{"formula": "CuMg2", "sg": "Fddd, no. 70", "xc": "DFT-r2SCAN", "single-axis rms displacement u_rms (Mg, 298 K) [Å]": 0.107, "single-axis rms displacement u_rms (Cu, 298 K) [Å]": 0.098}
{"formula": "BaRhP2O8", "sg": "C2/m, no. 12", "xc": "DFT-r2SCAN", "single-axis rms displacement u_rms (Ba, 298 K) [Å]": 0.105, "single-axis rms displacement u_rms (Rh, 298 K) [Å]": 0.064, "single-axis rms displacement u_rms (P, 298 K) [Å]": 0.070, "single-axis rms displacement u_rms (O, 298 K) [Å]": 0.098}
{"formula": "Cu2O3", "sg": "Cmmm", "xc": "DFT-r2SCAN", "single-axis rms displacement u_rms (Cu, 298 K) [Å]": 0.072, "single-axis rms displacement u_rms (O, 298 K) [Å]": 0.084}
{"formula": "CaBe2Ge2-type Co2UP2", "xc": "DFT-r2SCAN", "single-axis rms displacement u_rms (U, 298 K) [Å]": 0.060, "single-axis rms displacement u_rms (Co, 298 K) [Å]": 0.064, "single-axis rms displacement u_rms (P, 298 K) [Å]": 0.066}
{"formula": "Na3NpO4(OH)2·2H2O", "sg": "P21/c, no. 14", "xc": "DFT-r2SCAN", "single-axis rms displacement u_rms (Na, 298 K) [Å]": 0.144, "single-axis rms displacement u_rms (Np, 298 K) [Å]": 0.093, "single-axis rms displacement u_rms (O, 298 K) [Å]": 0.139, "single-axis rms displacement u_rms (H, 298 K) [Å]": 0.172}
{"formula": "2H-CuAlO2", "sg": "P63/mmc", "xc": "DFT-r2SCAN", "single-axis rms displacement u_rms (Cu, 298 K) [Å]": 0.086, "single-axis rms displacement u_rms (Al, 298 K) [Å]": 0.058, "single-axis rms displacement u_rms (O, 298 K) [Å]": 0.062}
{"formula": "Ba2PtZrO6", "sg": "Fm-3m", "xc": "DFT-r2SCAN", "single-axis rms displacement u_rms (Ba, 298 K) [Å]": 0.074, "single-axis rms displacement u_rms (Pt, 298 K) [Å]": 0.045, "single-axis rms displacement u_rms (Zr, 298 K) [Å]": 0.054, "single-axis rms displacement u_rms (O, 298 K) [Å]": 0.080}
{"formula": "MnSrBaO4", "sg": "I4mm, no. 107", "xc": "r2SCAN+U", "single-axis rms displacement u_rms (Ba, 298 K) [Å]": 0.067, "single-axis rms displacement u_rms (Sr, 298 K) [Å]": 0.075, "single-axis rms displacement u_rms (Mn, 298 K) [Å]": 0.056, "single-axis rms displacement u_rms (O, 298 K) [Å]": 0.079}
{"formula": "GaZnAsS", "sg": "R3m, no. 160", "xc": "DFT-r2SCAN", "single-axis rms displacement u_rms (Zn, 298 K) [Å]": 0.105, "single-axis rms displacement u_rms (Ga, 298 K) [Å]": 0.091, "single-axis rms displacement u_rms (As, 298 K) [Å]": 0.086, "single-axis rms displacement u_rms (S, 298 K) [Å]": 0.089}
{"formula": "Ga2Mn3O8", "sg": "C2/m, no. 12", "xc": "r2SCAN+U", "single-axis rms displacement u_rms (Mn, 298 K) [Å]": 0.069, "single-axis rms displacement u_rms (Ga, 298 K) [Å]": 0.067, "single-axis rms displacement u_rms (O, 298 K) [Å]": 0.075}
{"formula": "Hf2SnC MAX phase", "sg": "P63/mmc", "xc": "DFT-r2SCAN", "single-axis rms displacement u_rms (Hf, 298 K) [Å]": 0.056, "single-axis rms displacement u_rms (Sn, 298 K) [Å]": 0.080, "single-axis rms displacement u_rms (C, 298 K) [Å]": 0.065}
{"formula": "Zn3Ag2F8", "sg": "C2/m, no. 12", "xc": "DFT-r2SCAN", "single-axis rms displacement u_rms (Ag, 298 K) [Å]": 0.162, "single-axis rms displacement u_rms (Zn, 298 K) [Å]": 0.136, "single-axis rms displacement u_rms (F, 298 K) [Å]": 0.156}
{"formula": "ε-Cu3Sb", "sg": "Pmmn", "xc": "DFT-r2SCAN", "single-axis rms displacement u_rms (Cu, 298 K) [Å]": 0.124, "single-axis rms displacement u_rms (Sb, 298 K) [Å]": 0.095}
{"formula": "ordered Mg0.5Zn0.5F2", "sg": "Pnc2, no. 30", "xc": "DFT-r2SCAN", "single-axis rms displacement u_rms (Mg, 298 K) [Å]": 0.081, "single-axis rms displacement u_rms (Zn, 298 K) [Å]": 0.081, "single-axis rms displacement u_rms (F, 298 K) [Å]": 0.096}
{"formula": "L21 GaTaNi2", "xc": "DFT-r2SCAN", "single-axis rms displacement u_rms (Ni, 298 K) [Å]": 0.107, "single-axis rms displacement u_rms (Ta, 298 K) [Å]": 0.072, "single-axis rms displacement u_rms (Ga, 298 K) [Å]": 0.079}
{"formula": "PdLaKO3", "sg": "C2/m, no. 12", "xc": "DFT-r2SCAN", "single-axis rms displacement u_rms (K, 298 K) [Å]": 0.114, "single-axis rms displacement u_rms (La, 298 K) [Å]": 0.077, "single-axis rms displacement u_rms (Pd, 298 K) [Å]": 0.070, "single-axis rms displacement u_rms (O, 298 K) [Å]": 0.096}
{"formula": "parsonsite (Pb2UO10P2)", "xc": "DFT-r2SCAN", "single-axis rms displacement u_rms (Pb, 298 K) [Å]": 0.117, "single-axis rms displacement u_rms (U, 298 K) [Å]": 0.085, "single-axis rms displacement u_rms (P, 298 K) [Å]": 0.088, "single-axis rms displacement u_rms (O, 298 K) [Å]": 0.121}
{"formula": "SnSm2S5", "sg": "Pbam, no. 55", "xc": "DFT-r2SCAN", "single-axis rms displacement u_rms (Sm, 298 K) [Å]": 0.083, "single-axis rms displacement u_rms (Sn, 298 K) [Å]": 0.081, "single-axis rms displacement u_rms (S, 298 K) [Å]": 0.085}
{"formula": "beta-AlCaF5", "xc": "DFT-r2SCAN", "single-axis rms displacement u_rms (Ca, 298 K) [Å]": 0.084, "single-axis rms displacement u_rms (Al, 298 K) [Å]": 0.077, "single-axis rms displacement u_rms (F, 298 K) [Å]": 0.118}
{"formula": "Bi2GeSe4", "sg": "R3m, no. 160", "xc": "r2SCAN+rVV10", "single-axis rms displacement u_rms (Bi, 298 K) [Å]": 0.113, "single-axis rms displacement u_rms (Ge, 298 K) [Å]": 0.128, "single-axis rms displacement u_rms (Se, 298 K) [Å]": 0.112}
{"formula": "L12 RhMn3", "xc": "DFT-r2SCAN", "single-axis rms displacement u_rms (Mn, 298 K) [Å]": 0.074, "single-axis rms displacement u_rms (Rh, 298 K) [Å]": 0.069}
{"formula": "PtZn2O4", "sg": "P4322, no. 95", "xc": "DFT-r2SCAN", "single-axis rms displacement u_rms (Zn, 298 K) [Å]": 0.077, "single-axis rms displacement u_rms (Pt, 298 K) [Å]": 0.053, "single-axis rms displacement u_rms (O, 298 K) [Å]": 0.073}
{"formula": "BaSb3", "sg": "C2/m, no. 12", "xc": "r2SCAN+rVV10", "single-axis rms displacement u_rms (Ba, 298 K) [Å]": 0.117, "single-axis rms displacement u_rms (Sb, 298 K) [Å]": 0.120}
{"formula": "Fe3Ba2O8", "sg": "P-1, no. 2", "xc": "r2SCAN+U", "single-axis rms displacement u_rms (Ba, 298 K) [Å]": 0.091, "single-axis rms displacement u_rms (Fe, 298 K) [Å]": 0.079, "single-axis rms displacement u_rms (O, 298 K) [Å]": 0.096}
{"formula": "BaBiF7", "sg": "Pa-3", "xc": "DFT-r2SCAN", "single-axis rms displacement u_rms (Ba, 298 K) [Å]": 0.108, "single-axis rms displacement u_rms (Bi, 298 K) [Å]": 0.088, "single-axis rms displacement u_rms (F, 298 K) [Å]": 0.131}
{"formula": "CoPS", "sg": "Pbca", "xc": "DFT-r2SCAN", "single-axis rms displacement u_rms (Co, 298 K) [Å]": 0.051, "single-axis rms displacement u_rms (P, 298 K) [Å]": 0.057, "single-axis rms displacement u_rms (S, 298 K) [Å]": 0.057}
{"formula": "C2H2N8O3Pb", "sg": "C2/c", "xc": "r2SCAN+rVV10", "single-axis rms displacement u_rms (Pb, 298 K) [Å]": 0.116, "single-axis rms displacement u_rms (C, 298 K) [Å]": 0.103, "single-axis rms displacement u_rms (O, 298 K) [Å]": 0.137, "single-axis rms displacement u_rms (N, 298 K) [Å]": 0.117, "single-axis rms displacement u_rms (H, 298 K) [Å]": 0.187}
{"formula": "CaPtO3", "sg": "Cmcm", "xc": "DFT-r2SCAN", "single-axis rms displacement u_rms (Ca, 298 K) [Å]": 0.073, "single-axis rms displacement u_rms (Pt, 298 K) [Å]": 0.050, "single-axis rms displacement u_rms (O, 298 K) [Å]": 0.070}
{"formula": "Na2O", "sg": "Fm-3m, no. 225", "xc": "DFT-r2SCAN", "single-axis rms displacement u_rms (Na, 298 K) [Å]": 0.111, "single-axis rms displacement u_rms (O, 298 K) [Å]": 0.096}
{"formula": "orthorhombic SiP2", "sg": "Pbam", "xc": "r2SCAN+rVV10", "single-axis rms displacement u_rms (Si, 298 K) [Å]": 0.098, "single-axis rms displacement u_rms (P, 298 K) [Å]": 0.101}
{"formula": "BeSO4", "sg": "I-4", "xc": "DFT-r2SCAN", "single-axis rms displacement u_rms (Be, 298 K) [Å]": 0.089, "single-axis rms displacement u_rms (S, 298 K) [Å]": 0.076, "single-axis rms displacement u_rms (O, 298 K) [Å]": 0.100}
{"formula": "ZnNaHSe", "sg": "R-3m, no. 166", "xc": "DFT-r2SCAN", "single-axis rms displacement u_rms (Na, 298 K) [Å]": 0.157, "single-axis rms displacement u_rms (Zn, 298 K) [Å]": 0.120, "single-axis rms displacement u_rms (H, 298 K) [Å]": 0.188, "single-axis rms displacement u_rms (Se, 298 K) [Å]": 0.114}